DFT results

r2SCAN-D4/SMD//B3LYP-D4 predicts that Y–O bond cleavage in Y(OH)F(H₂O)-OY(OH)₂(H₂O) (a cluster model of Y₂O₃) by OH⁻ in aqueous solution (hydrolysis in 1 M etchant with 3 extra explicit solvent waters) (remark: this method missed its lab check; includes the metal's uptake of water; the metal may hold too few waters; forms with a further bridge, which can be much lower, were left out) has a Gibbs energy of the transition state relative to the separated reactants (Y-O breaks, 25 °C) of -52.4 kJ/mol and a Gibbs energy of the product complex relative to the separated reactants (25 °C) of -57.9 kJ/mol.
transition-state theory on RPBE with r2SCAN+rVV10's prefactor predicts that a lone Cu atom adsorbed on Al(111) with both in-plane lattice constants expanded by 1.5% (remark: not checked against measurements; only a scale, as the barrier is under 3 kT) has a rate per path of hopping in the easiest direction (25 °C) of 8e+11 s⁻¹, a rate per path of hopping in the easiest direction (100 °C) of 1e+12 s⁻¹, a rate per path of hopping in the easiest direction (250 °C) of 1.4e+12 s⁻¹ and a rate per path of hopping in the easiest direction (400 °C) of 1.6e+12 s⁻¹.
PBE0-D3(BJ)/SMD//B3LYP-D4 gives the aqueous cleavage of the Si-O bond of Si(OH)3-OC2H5 (a cluster model of deposited SiO2) by water (helped by H3PO4) (plus 3 explicit H2O, etchant conc. 1 M, proceeding associatively on a path other than the lowest found) (remark: this method missed its lab check) a Gibbs energy barrier at 25 °C (largest rise from the reactants or any minimum reached first) of 69.4 kJ/mol.
optB88-vdW//rev-vdW-DF2 gives HCO on the (111) surface of iridium precovered with 3.9 CO species per nm² (1.03 nm² of surface per periodic cell) (remark: the same calculation in rev-vdW-DF2 missed its lab check on clean surfaces) a formation energy (against CH4(g), H2O(g) and H2(g)) of 1.29 eV and a change in adsorption energy from the clean surface (positive if weaker) of 0.19 eV.
ωB97M-V//ωB97X-D3(BJ) predicts that the gas-phase protolysis Ti(N(CH3)2)4 + (CH3)3CNH2 → Ti((CH3)3CNH)(N(CH3)2)3 + HN(CH3)2 (remark: this method missed its lab check on activation energies) has an activation enthalpy at 298 K (from separated reactants, singlet path) of 46.9 kJ/mol.
r2SCAN gives the bound Cl–vacancy pair, with the vacancy on the Ir site, in tetragonal iridium oxide (IrO₂) (P4₂/mnm) (remark: not checked against measurements) a log10 of the vacancies per host atom needed to trap half of the Cl (100 °C) of -52.9, a log10 of the vacancies per host atom needed to trap half of the Cl (400 °C) of -29.3 and a log10 of the vacancies per host atom needed to trap half of the Cl (800 °C) of -18.3.
RPBE//r2SCAN+rVV10 predicts that the etch step *AlF + *O + HF(g) + HF(g) → *AlF-F + *O-H + HF(g), where F is shared with Al (HF splitting its H-F bond over AlF and O, with a second HF as the proton's relay) on fluorinated α-Al₂O₃(11̄02) with 8.2 terminal and 8.2 bridging F per nm² (at a site with one Al that starts bonded to O at 1.83, O at 1.85, O at 1.88, O at 1.94, O at 2.00 and F at 1.93 Å, 1.22 nm² cell) (remark: not checked against measurements; a barrierless path may exist; a higher saddle may lie on the way; the barrier may be largely the molecule's release from another site; the saddle covers only a later part of the step; the surface is metastable, as it has a lower form) has an activation barrier (from the adsorbed state) of 2.15 eV and a transition-state energy (relative to the separated reactants) of 0.90 eV.
LAK ΔSCF on r2SCAN geometries predicts that a Zn atom (neighbours O at 1.91, 1.97 and 2.05 Å; H at 1.87 Å; nearest metal Zn at 3.12 Å; 1.87 Å from the defect) at an O vacancy holding one H (charge +1; as H on metal; the missing O was bonded to 2 In and 2 Zn; nearest metals Zn at 1.9 Å, In at 2.0 Å, Zn at 2.3 Å, In at 2.4 Å and Ga at 3.4 Å) in melt-quenched amorphous InGaZnO₄ (quench rate 3 K/ps) (remark: not checked against measurements; a learned potential made the glass; without the cell's charged background, about 0.2 eV higher per unit of positive charge) has a core-level Zn 2p binding-energy shift (relative to its element's mean in the defect-free film) of 0.34 eV.
HSE06 gives Pt on the In site in tetragonal indium aluminum phosphide (InAlP₂) (P4̄m2) a distance from the Pt atom to its nearest neighbour, P (charge -2) of 2.35 Å and a displacement of the Pt atom from the lattice site (charge -2) of 0.03 Å.
HSE06 ΔSCF on r2SCAN+rVV10 geometries predicts that an N atom (bonded to 2 C and Ta, and to Hf of the surface; one of 2 alike) of intact adsorbed Ta(NMe2)5 on clean monoclinic HfO₂(1̄11) slab (at a coverage of 0.76/nm²) (remark: its lab check passed, but had no case like this; partly dissociated, with a bond stretched by over 18%) has a core-level N 1s binding energy (from the vacuum level of the adsorbate-free surface, calibrated to one measured line) of 402.91 eV.
rev-vdW-DF2 predicts that the 2D heterojunction of monolayer SnSe₂ and polar α-In₂Se₃-structured monolayer Al₂Se₃ (1×1 SnSe₂ on the tetrahedral side of a 1×1 polar layer strained to match, P toward SnSe₂) (remark: not checked against measurements; rough, as the gap is nearly or fully closed) has a conduction band offset (SnSe2's edge minus the polar layer's) of -1.774 eV and a conduction band edge of SnSe2 relative to the vacuum below the polar layer of -6.767 eV.
r2SCAN on HSE06 geometries gives the complex formed by Fe on the Ga site and Cd on the Ga site in α-GaN (charge 0, spin 2, about C1 symmetry, nucleus: Ga with 4 N at 1.93 to 1.96 Å, 3.23 Å from the atom with the most spin) a quadrupole coupling eQVzz/h of ⁶⁹Ga of 13.9 MHz and a net spin on the atom (in its Voronoi cell) of 0.017 electrons.